First-principles data

Within DFT-PBEsol, alpha-trisilicon tetranitride (uniaxial strain ε = -1.5% along [11-20]) is found to have an average electron effective mass of 0.69 mₑ. As measured, Si3N4 (amorphous) has an electron mass of 0.5 m_e (film, approximate value).
orthorhombic BaPbTi₂O₆ in Amm2 (+1.5% (001) biaxial strain) was studied in SCAN, where its average electron effective mass equals 0.87 mₑ.